First-principles data

K2BeGeTe4 in I-4, No. 82 by HSE06 → theoretical band gap 1.58 eV
Sn3MgSSe3 in R3m, No. 160, in the unit cell of Sn3CdSSe3 by HSE06 → theoretical band gap 0.45 eV
Cd2In3AlO8 in R-3m, No. 166 by GW (G₀W₀@r²SCAN) → theoretical band gap 2.67 eV
Ca2BeN2 in I4/mmm by DSH+SOC → theoretical band gap 2.54 eV